| Compound | Symmetry | Case | Method | Remark | Result |
|---|---|---|---|---|---|
| MgSnCTe | R3m | (11-20) surface, 7.8 Å film | PET-OMat-S (machine-learned potential) | - | surface energy per unit area 0.36 J m⁻² |
| NiFeF₄ | Cmmm | neutral hydrogen interstitial defect, 24-atom cell | DFT (PBEsol) | doubtful: the moment doesn't fit the electron count, so bands are partly filled on this k-mesh | total magnetization of the cell 9.705 Bohr magnetons; maximum local spin moment 3.546 Bohr magnetons |
| NiCoFe₂ | P4/mmm | - | MACE-MPA-0 (machine-learned potential) | - | mean atomic volume 11.7 Å³ per atom |
| AlGa₂P₂Sb | Imm2 | under -2.25% of biaxial strain in the (001) plane ({001} on the underlying tetragonal axes) | DFT (PBEsol) | - | unit-cell parameter a 3.920 Å; unit-cell parameter b 3.922 Å; unit-cell parameter c 17.40 Å |
| ZrWS₄ | P6̄m2 | - | PBE+D3(BJ) | - | unit-cell parameter a 3.329 Å; unit-cell parameter c 12.05 Å |
| Si₃Ge | P4̄m2 | - | DFT-LDA | - | mean atomic volume 20.3 Å³ per atom |
| Pb₂SSe | P3m1 | (112̄0) face, 7.6 Å film | DFT (r2SCAN) | doubtful: it includes the strain energy of another functional's geometry | surface energy per unit area 0.11 J m⁻² |
| AlNiAg | I4mm | (110) face, 8.5 Å film | DFT (r2SCAN) | doubtful: it includes the strain energy of another functional's geometry | surface energy per unit area 1.40 J m⁻² |
| CdSc₃ | P6₃/mmc | - | DFT (PBEsol) | - | mean density of states in a window of roughly ±0.2 eV centred on EF 1.503 states/eV per atom |
| BiNa | P4/mmm | germanium substitutional on bismuth, 12.5% Ge | DFT-LDA | - | mean density of states in a window of roughly ±0.4 eV centred on EF 0.357 states/eV per atom |
| MoTiN₂ | P3̄m1 | (101̄0) face, 4.9 Å film | r2SCAN+SOC | doubtful: it includes the strain energy of another functional's geometry | surface energy per unit area 1.98 J m⁻² |
| MoS₂ | - | bromine substitutional on sulfur in a sheet, 1 in 24 | DFT (PBE) | - | maximum local spin moment 0.216 Bohr magnetons |
| Zr2CN | Pmmm | neutral Zr vacancy (next to 2 C and 4 N), under +3% of biaxial strain in the (100) plane ({110} on the underlying cubic axes), 32-atom cell, from the pure elements | PET-OMAD-S (machine-learned potential) | - | formation energy 5.51 eV |
| BiSb₃SeTe₅ | Cm | - | HSEsol | - | computed electronic gap between occupied and empty levels 0.178 eV |
| ZrMo2WTe8 | Pm | - | DFT (PBEsol) | doubtful: it includes the strain energy of another functional's geometry | ΔE_mix vs. Pm ZrMo₃Te₈ and Pm ZrW₃Te₈ -1.208 meV per atom |
| BiSbSe₂I₂ | P2₁/m | 2D slab, 1 layer | PBE+D3(BJ) | - | E_f -0.43 eV/atom |